Simulation summary

At the DFT-r2SCAN level, cubic Al12 Si1 in Im-3, #204 shows an E_f of 0.13 eV/atom.
At the DFT-r2SCAN level, tetragonal Al1 Pt1 Zr4 in I422, #97 shows an E_f of -0.59 eV/atom.
At the DFT-HSE06 level, monoclinic B3 O6 Sb1 in C2, #5 shows an E_f of -2.21 eV/atom.
At the r2SCAN+rVV10 level, monoclinic Ag1 Ba3 Cu1 in P2_1/m, #11 shows an E_f of -0.05 eV/atom.
At the DFT-r2SCAN level, TiNb3 in P4/mmm shows an E_f of 0.04 eV/atom.
At the optB86b-vdW level, orthorhombic Ge1 Se2 Sn1 in Pmc2_1, #26 shows an E_f of -0.35 eV/atom.
At the r2SCAN+rVV10 level, rock-salt thallium iodide shows an E_f of -0.71 eV/atom. Measurements on TlI (Cmcm) find a formation enthalpy of -31.1 kcal/mol (298 K).
According to DFT-r2SCAN, Pd5Te in C2/m has an E_f of -0.21 eV/atom.
At the r2SCAN+rVV10 level, monoclinic Ge2 Mn1 Ni3 in P2_1/m, #11 shows an E_f of -0.29 eV/atom.
According to DFT-PBEsol, orthorhombic Ni1 Pd1 Te1 in Pnma, #62 has an E_f of -0.28 eV/atom.
At the DFT-r2SCAN level, rhombohedral C32 Hf16 Mo16 O1 in R3m, #160 (spin-restricted) shows an E_f of -0.47 eV/atom.
According to HSE06+D3, Ge2SeS in Pmc21 has an E_f of -0.28 eV/atom.
According to DFT-r2SCAN, monoclinic Si31 W1 in Cm, #8 has an E_f of 0.13 eV/atom.
At the DFT-r2SCAN level, rhombohedral Cl1 In26 N13 Ti26 in R3, #146 (spin-restricted) shows an E_f of -0.88 eV/atom.
At the DFT-r2SCAN level, tetragonal Ba1 Ga3 Zn1 in I4mm, #107 shows an E_f of -0.45 eV/atom.
At the r2SCAN+rVV10 level, Y3InC in Pm-3m shows an E_f of -0.70 eV/atom.
At the DFT-r2SCAN level, tetragonal Be8 P16 Re1 Si4 Sn3 in I-4, #82 shows an E_f of -0.30 eV/atom.
At the DFT-r2SCAN level, trigonal lithium zirconium nitride in P-3m1, #164 shows an E_f of -1.31 eV/atom.
According to DFT-r2SCAN, monoclinic C3 Ca4 N2 Ni3 in C2/m, #12 has an E_f of -0.46 eV/atom.
According to DFT-r2SCAN, tetragonal Au1 Mg3 Sr4 in P4/mmm, #123 has an E_f of -0.21 eV/atom.
According to r2SCAN+U, triclinic Ga1 Mn7 Na32 O32 in P1, #1 has an E_f of -1.74 eV/atom.
According to B3LYP, triclinic Al15 Cu16 S8 Sc1 Se24 in P1, #1 has an E_f of -0.98 eV/atom.
According to r2SCAN+rVV10, triclinic As7 Bi8 Re1 S24 in P1, #1 has an E_f of -0.25 eV/atom.
According to DFT-r2SCAN, monoclinic Fe1 N36 W18 Zn17 in C2/m, #12 has an E_f of -0.41 eV/atom.